r2SCAN+rVV10 gives ThSnNTe2 (space group P4/nmm) an average volume per atom of 26.2 Å³ per atom.
r²SCAN gives rhombohedral Fe<sub>6</sub>Ga (space group R-3m) a modulus of rigidity (G) of 71 GPa and a Young's modulus of 186 GPa.
r²SCAN gives cubic Ba<sub>3</sub>GeKSe<sub>3</sub> (space group I-43m) (no spin) an average volume per atom of 36.3 Å³ per atom.
r2SCAN+rVV10 gives trigonal AuBCaF<sub>10</sub> (space group P3) a barrier height for layer gliding of 0.71 meV/Å^2 and an energy barrier for interlayer sliding at the more resistant gap if two exist of 0.71 meV/Å^2.